First-principles data

[PET-OMat-S (machine-learned potential)] ZnCaCl4, freestanding sheet, +0.75% in-plane biaxial strain: strain energy Es = 0.582 meV atom⁻¹, mean normal membrane stress (tension positive) = 0.286 N/m